- Hg6SSeTe4 in P3m1: MS0 (remark: doubtful: it includes the strain energy of another functional's geometry) formation energy from the elements -0.20 eV/atom